isolated neutral Ga–Pb diatomic system, lowest electronic state found, head-on collision, by centre-of-mass energy
functional: scalar-relativistic CCSD(T)
remark: not checked against measurements; lacks spin-orbit coupling, which matters here
classical turning point at 1 eV: 2.022 angstrom
classical turning point at 3 eV: 1.893 angstrom
classical turning point at 10 eV: 1.671 angstrom
classical turning point at 30 eV: 1.432 angstrom
classical turning point at 100 eV: 1.164 angstrom

gas-phase reaction ZrCl4(NMe3) → ZrCl4 + NMe3
functional: CCSD(T)//PBE0-D3(BJ)
remark: not checked against measurements
BDE_298: 106.5 kJ/mol

Cu2O(100) with 5.6 bridging OH per nm² (a model of copper's native oxide), full inhibitor layer of butanal (bound by butanal → C4H8O*), 1.43 nm² cell, 5.6 molecules per nm²
functional: HSE06-D3(BJ)//r2SCAN+rVV10
remark: r2SCAN+rVV10 missed its lab check on layers' densities and losses; sensitive to the site; this layer may not form
mean energy of reaction per molecule: -0.35 eV
reaction energy for refilling the vacancy left by the most weakly bound molecule: 0.23 eV

am-InGaZnO$_4$, In atom (with a share of the trapped electrons; neighbours O at 2.11, 2.13, 2.27 and 2.56 Å; nearest metal In at 2.94 Å; 3.6 Å from the defect) at interstitial H (charge -1; as a hydroxyl; nearest metals Zn at 2.2 Å, Ga at 2.2 Å, Ga at 2.6 Å, Zn at 2.8 Å and In at 3.1 Å)
functional: r2SCAN ΔSCF
remark: not checked against measurements; a learned potential made the glass; metals trap two of the electrons, and in HSE06 such forms are almost never as stable as charge +1; includes a lasting rearrangement of the glass; without the cell's charged background, about 0.2 eV higher per unit of positive charge
In 3d core-level binding energy shift relative to the In average in the defect-free film: -0.31 eV

gas-phase reaction AlH2(CH3CH(CH3)O) → AlH(CH3CH(CH3)O) + H
functional: RPBE//PBE0-D3(BJ)
remark: not checked against measurements
ΔH$_r$(T = 298 K): 321.9 kJ/mol

gaseous TeO2Cl, name: chlorodioxotellurium
functional: CCSD(T)//ωB97X-D3(BJ)
remark: not checked against measurements
VIE: 10.87 eV
adiabatic ionization energy (rearranged cation): 9.32 eV
EA (vertical): 4.26 eV
vertical electron detachment energy of the anion: 4.67 eV

m-phase HfO$_2$ (P21/c) containing indium at 3.12% and niobium at 3.12% of all cations, stress-free, one quasi-random Hf30InNbO64 cell
functional: DFT (PBEsol)
remark: not checked against measurements
shortest lattice parameter of the pseudocubic cell: 5.096 angstrom
b$_{pc}$ (a$_{pc}$ ≤ b$_{pc}$ ≤ c$_{pc}$): 5.174 angstrom
longest pseudocubic axis: 5.273 angstrom

vacancy left by removing one Hf atom from the Hf/Si-terminated (001) surface of FeB-type HfSi, ideal cut, lowest-energy termination
functional: r2SCAN meta-GGA
remark: this method missed its lab check on pure metals' adatoms; uses lower magnetic states in which it wasn't relaxed; this ideal face wouldn't be stable in equilibrium
energy barrier to migration parallel to [010]: 1.91 eV
E$_f$ + E$_m$, diffusion ∥ [010], stoichiometric, 300 °C: 2.62 eV

clean (0001) surface of ruthenium, reaction [CH3O3S]* + Ru(tmm)(CO)3 → [CH3O3S]Ru(tmm)(CO)2* + CO (Ru(tmm)(CO)3 = tricarbonyl(trimethylenemethane)ruthenium) at a full inhibitor layer of methanesulfonic acid (bound by MeSO3H → CH3SO3* + ½ H2; 5.7 per nm²), 1.57 nm² cell, gas at 10 Pa
functional: transition-state theory on optB88-vdW//r2SCAN+rVV10
remark: not checked against measurements; a product has no bond to the surface, and might desorb; an unconfirmed saddle; with estimated vibrations
base-10 logarithm of the reverse rate coefficient in s⁻¹ at 250 °C: 3.0

a-Si$_3$N$_4$ with 4.3 NH$_2$/nm² and 4.3 NH/nm², reaction N-H* + Ru(EtCp)2 → N-Ru(EtCp)* + EtCpH (Ru(EtCp)2 = bis(ethylcyclopentadienyl)ruthenium) at a full inhibitor layer of butyltrihydroxysilane (bound by Si(nBu)(OH)3 + NH2* → SiC4H11O3* + NH3; 3.4 per nm²), 1.16 nm² cell, gas at 10 Pa
functional: transition-state theory on optB88-vdW//r2SCAN+rVV10
remark: not checked against measurements; from a constrained structure, not a true saddle; its edge-sharing tetrahedra may be unusually reactive; one patch of a glass that a learned potential made; the final products' energy is unknown; the slab has a lower form; with estimated vibrations
common logarithm of the net per-site reaction rate in s⁻¹ at 150 °C, competition from other reactions ignored: -64.0
common logarithm of the net per-site reaction rate in s⁻¹ at 250 °C, competition from other reactions ignored: -52.0
common logarithm of the net per-site reaction rate in s⁻¹ at 350 °C, competition from other reactions ignored: -43.9

monoclinic ordered Hf$_{0.5}$Zr$_{0.5}$O$_2$ (No. 7), interstitial hydrogen paired with interstitial hydrogen, an ordered alloy, in its lowest form at each charge
functional: DD-r2SCAN
remark: not checked against measurements
transition level ε(2-/0) measured from the VBM: 4.36 eV
dε(0/-2)/dP, referenced to the VBM: 3 meV/GPa
pressure coefficient of E$_C$ − ε(0/-2): 11 meV/GPa

an isolated pair of neutral P and Y atoms, lowest electronic state found, head-on collision, by centre-of-mass energy
functional: scalar-relativistic LDA
remark: not checked against measurements
classical turning point at 1000 eV: 0.523 angstrom
classical turning point at 3000 eV: 0.3481 angstrom

amorphous SiO2 with 4.1 OH per nm², bis(cyclopentadienyl)dimethylhafnium adsorbed on a full inhibitor layer of bis(dimethylamino)dimethylsilane (bound by SiMe2(NMe2)2 + H* → SiC4H12N* + C2H7N; 2.1 per nm²), less one molecule per cell,, 1.45 nm² cell, gas at 10 Pa
functional: transition-state theory on HSE06-D3(BJ)//r2SCAN+rVV10
remark: not checked against measurements; one patch of a glass that a learned potential made; the reference layer relaxed to a lower form; the slab has a lower form; with estimated vibrations
log10 of the fractional coverage of physisorbed or chemisorbed intact molecules in equilibrium with the gas at 250 °C, not counting reactions: -5.8

amorphous ZrO2, reaction Zr-O + H2O → Zr-OH + H-O of one molecule with one Zr-O bond, at one 2.05 Å bond picked as typical, with the attacked Zr bonded to 6 O, and the leaving O to 3 Zr at angles of 99° and 125° to the bond
functional: rev-vdW-DF2 on r2SCAN+rVV10 geometries
remark: barely checked against measurements; a learned potential made the glass; other bonds change too; probably about 0.2 eV too low, to judge by coupled cluster on molecules; the search is unsure in glasses with a metal; includes the molecule's move from another atom, where it may react more easily; the attacked bond doesn't fully break
transition-state energy above the molecule's lowest state beside the bond: 0.89 eV

cubic Cu (copper) (No. 225), [1$\bar{1}$0]-oriented step edge on the (110) face, unreconstructed, one layer high, from the vicinal (7 7 -1) surface with terraces 12.5 Å wide
functional: LDA on rescaled PBEsol geometries
remark: rough, as it depends on the slab's thickness; such dipoles came out smaller than the few measured ones
step-induced dipole moment μ per edge repeat (μ > 0 lowers the work function): -0.026 D

hexagonal Zr (zirconium) (No. 194), Sc substituting for Zr at the I2 intrinsic stacking fault on (0001)
functional: r2SCAN meta-GGA
remark: this method missed its lab check
change in fault energy per 1% of sites, estimated for a dilute random solid solution: 4.1 mJ/m²

2H-MoSe$_2$:Nb (P63/mmc, [Nb] = 3.2×10²⁰ cm⁻³, 2% of Mo sites), bulk layered crystal, periodic array of neutral dopants, at the undoped r2SCAN+rVV10 lattice, no spin-orbit coupling
functional: TASK on r2SCAN+rVV10 geometries
remark: not checked against measurements
depth of the Fermi level below the VBM: 0.168 eV
conduction band edge energy measured from the Fermi level: 1.364 eV

bare, unpassivated NiSi(010) (space group No. 62, Pnma setting, b shortest), C atom (in C4H10AlO; bonded to H, O and 2 C) of reacted AlMe2(OiPr) (split into C4H10AlO (on Ni and Si) and CH3 (on Si)), coverage 0.44 per nm²
functional: r2SCAN on r2SCAN+rVV10 geometries
remark: the thin slab distorts; the surface is metastable, as it has a lower form; other products may be lower
Bader effective charge of carbon in the ground state: 0.44 e
C Bader charge (core-hole state, incl. hole charge): -0.62 e
change in adsorbate Bader electron population from the ground state to the core-hole state (overestimates electron transfer): 0.46

fragmentation of gaseous TeF$_4$⁺ to TeF$_3$⁺ and a neutral F atom
functional: ωB97M-V//ωB97X-D3(BJ)
remark: not checked against measurements
ΔE$_{diss}$(0 K): 0.62 eV

initially clean AlN(10$\bar{1}$0) with 9.7 adsorbed HF molecules per nm², 0.93 nm² cell
functional: r2SCAN+rVV10
remark: a rebuilt layer, which a real surface needn't reach; from a provisional projection
mean ICOHP in the starting surface of the aluminum–nitrogen back bonds that remain intact, surface Al subsequently bonded to 1 added F: -6.19 eV
final-state average ICOHP of the unbroken back bonds to N of surface Al atoms having 1 added F neighbors: -5.67 eV

amorphous Ta$_2$O$_5$ with 4.7 OH per 100 Å² of surface, tricarbonyl(trimethylenemethane)ruthenium adsorbed on a full inhibitor layer of aniline (bound by aniline + OH* → C6H6N* + H2O; 3.9 per nm²), 1.27 nm² cell, gas at 10 Pa
functional: transition-state theory on ωB97M-V//r2SCAN+rVV10
remark: not checked against measurements; one patch of a glass that a learned potential made; the slab has a lower form; with estimated vibrations
log10 of the fractional coverage of physisorbed or chemisorbed intact molecules in equilibrium with the gas at 250 °C, not counting reactions: -8.4

pristine tungsten (110) surface, one impact of a neutral 25 eV Ar atom, incident along the normal, aimed at a point 0.1 Å from the highest W atom, on a line that passes 0.10 Å from W at the top and 1.48 Å from W 2.1 Å below the top, slab at 0 K, depths below the host's highest atom, negative above it
functional: r2SCAN molecular dynamics
remark: one trajectory, not a mean
ΔE$_{pot}$(t = 39.4 fs): 2.73 eV
ΔE$_{pot}$(t = 48 fs): 3.54 eV
ΔE$_{pot}$(t = 56.4 fs): 6.07 eV
ΔE$_{pot}$(t = 64.7 fs): 7.19 eV
ΔE$_{pot}$(t = 109.7 fs): 8.77 eV
ΔE$_{pot}$(t = 319.7 fs): 5.38 eV

reaction Ir(EtCp)(chd)* → Ir(EtCp)* + chd* on Ir(111) precovered with 1.2 (EtCp) per nm², 1.61 nm² cell, chd: 1,3-cyclohexadiene
functional: r2SCAN+rVV10//rev-vdW-DF2
remark: the same calculation in rev-vdW-DF2 missed its lab check on clean surfaces' barriers; the clean surface's value is doubtful; it binds differently on the clean surface
ΔΔE_TS (covered − clean, each vs. gas phase): 2.54 eV

Si (silicon), interstitial copper, in the lowest form on its migration path
functional: r2SCAN meta-GGA
remark: this method missed its lab check
relaxation volume (charge state +1, electron reservoir at the VBM): 5.5 Å^3
defect relaxation volume in charge state +1 at E$_F$ = E$_{CBM}$: 2.7 Å^3

aqueous cleavage of the As-O bond of As(OH)2-OAs(OH)2 (a cluster model of the native oxide of a III-V compound of As) by water, 3 further explicit waters, in pure water, an alternative to the lowest path found, direct path with no adduct
functional: PBE0-D3(BJ)/SMD//B3LYP-D4
remark: this method missed its lab check
Gibbs free energy of activation ΔG‡ at 25 °C for the greatest climb from the reactants or any previously reached minimum: 83.9 kJ/mol

amorphous indium zinc oxide with an atomic In:Zn ratio of 1:2, Zn atom (with a share of the trapped electrons; neighbours O at 1.95, 2.03 and 2.06 Å; nearest metal In at 2.62 Å; 2.6 Å from the defect) at interstitial H (charge -1; as a hydroxyl; nearest metals Zn at 2.5 Å, Zn at 2.5 Å, Zn at 2.6 Å, Zn at 2.6 Å and In at 2.7 Å)
functional: r2SCAN meta-GGA
remark: a learned potential made the glass; it may ionize in a larger cell; metals trap two of the electrons, and in HSE06 such forms are almost never as stable as charge +1
change in atomic-sphere s occupancy Δn$_s$ (same atom, with the defect minus without): 0.08

a-In–Ga–Zn–O with cation ratio In:Ga:Zn = 5:1:3, In atom (bonded to 6 O; to 5 O without the defect; 3.03 Å from the defect) at interstitial H (charge -1; as a hydroxyl; nearest metals In at 2.4 Å, In at 2.6 Å, In at 2.6 Å, Ga at 2.7 Å and In at 3.0 Å)
functional: r2SCAN meta-GGA
remark: not checked against measurements; a learned potential made the glass; the structure isn't a minimum in HSE06; it may ionize in a larger cell; metals trap two of the electrons, and in HSE06 such forms are almost never as stable as charge +1; without the cell's charged background, about 0.2 eV higher per unit of positive charge; with the core hole its sign may differ
In 1s BE shift (initial state only) vs. mean In BE of the defect-free film: 0.08 eV
defect-induced initial-state shift in the In 1s binding energy of the same atom: -0.07 eV

clean (110) surface of molybdenum, H2O adsorbed on a full inhibitor layer of acetic acid (bound by AcOH → C2H3O* + O* + ½ H2; 3.9 per nm²), 1.54 nm² cell, gas at 10 Pa
functional: transition-state theory on rev-vdW-DF2//r2SCAN+rVV10
remark: r2SCAN+rVV10 missed its lab check on layers' densities and losses
log10 of the fractional coverage of physisorbed or chemisorbed intact molecules in equilibrium with the gas at 250 °C, not counting reactions: -7.1

NiAs-type IrSb, r2SCAN structure
functional: r2SCAN meta-GGA
remark: the lattice has imaginary phonons at 295 K in one or more functionals
ρλ along the a axis at constant λ: 9.76 ×10⁻¹⁶ Ω m²
(ρ₀λ)_c, constant mean free path: 9.75 ×10⁻¹⁶ Ω m²
resistivity-mean free path product ρλ in the constant-λ approximation (from the orientationally averaged conductivity): 9.76 ×10⁻¹⁶ Ω m²

single indium atom substituted into the tantalum lattice 2.2 Å beneath the (110) face
functional: rev-vdW-DF2
signed vertical distance of In above the clean slab's top atoms: -2.27 angstrom
displacement Δr of In from its nominal lattice site: 0.03 angstrom
shortest d(In–Ta): 2.91 angstrom
In Bader charge: -0.43 e
maximum host-atom displacement: 0.11 angstrom

bixbyite scandium oxide, oxygen vacancy, in its lowest form at each charge
functional: HSE06 hybrid DFT
remark: not checked against measurements
transition level ε(+/2+) measured from the VBM: 3.45 eV
dε(+2/+1)/dP, referenced to the VBM: -16 meV/GPa
pressure coefficient of E$_C$ − ε(+2/+1): 24 meV/GPa

Ti(NMe2)4 adsorbed on hydroxylated bixbyite Y2O3(111), with 3.1 bridging OH per nm², coverage 0.52 per nm², intact
functional: r2SCAN+rVV10
shortest N-Y bond length between adsorbate and surface: 2.58 angstrom
shortest Ti-O bond length between adsorbate and surface: 2.02 angstrom
largest change in Ti–N bond distance upon adsorption: 0.124 angstrom
largest change in C–N bond distance upon adsorption: 0.025 angstrom